DFT results

RbEuZrF7 (space group Cmcm)
functional: r²SCAN
conduction-band effective mass along c: 7.9 m0
effective electron mass in the b direction: 22 m0
electron effective mass along [100]: 37 m0

MgHgSe2 (space group Cm)
functional: r2SCAN+rVV10
effective electron mass in the b direction: 0.12 m0
electron m* at 10° relative to the c axis: 0.14 m0
conduction-band effective mass 10° off the bc-plane normal: 0.15 m0

monoclinic KSmP4O12 (space group C2/c, #15)
functional: r²SCAN
effective electron mass in the b direction: 0.50 m0
conduction-band effective mass at 14° from the a axis: 0.53 m0
m_e* (14° from c*): 0.56 m0

rhombohedral C18H48GeSi4 (space group R3, #146)
functional: r2SCAN+rVV10
in-plane (ab) electron effective mass: 0.83 m0
conduction-band effective mass along c: 1.3 m0

dolomite-type CaSn(BO3)2
functional: r²SCAN
in-plane (ab) electron effective mass: 0.59 m0
conduction-band effective mass along c: 1.3 m0

monoclinic AgAlMo2O8 (space group C2/c, #15)
functional: r²SCAN
effective electron mass in the b direction: 2.7 m0
conduction-band effective mass 25° off the bc-plane normal: 2.8 m0
electron mass 10° off the [10−1] direction: 9.5 m0

Ba2Ca2BiSbO (space group I4mm)
functional: r2SCAN+rVV10
in-plane (ab) electron effective mass: 0.14 m0
conduction-band effective mass along c: 1.2 m0

monoclinic MnSnF4 (space group C2, #5)
functional: r2SCAN+U+rVV10
effective electron mass in the b direction: 0.77 m0
electron m* at 2° relative to the c axis: 1.1 m0
conduction-band effective mass 2° off the bc-plane normal: 4.8 m0

trigonal Li3LaAs2 (space group P-3m1, #164)
functional: r²SCAN
in-plane (ab) electron effective mass: 0.34 m0
conduction-band effective mass along c: 0.49 m0

rhombohedral Na2SrV2O7 (space group R32, #155)
functional: r²SCAN
in-plane (ab) electron effective mass: 24 m0
conduction-band effective mass along c: 4.0 m0

C13H12BF2N3 (space group P-1)
functional: r2SCAN+rVV10
electron mass 12° off the [110] direction: 2.5 m0
electron mass 18° off the [1−10] direction: 8.8 m0
m_e* (5° from c*): 17 m0

triclinic C16H16N4O4 (space group P-1, #2)
functional: r2SCAN+rVV10
conduction-band effective mass at 2° from the a axis: 1.3 m0
m_e* (3° from c*): 16 m0
m_e* at 13° from the (010) plane normal: 29 m0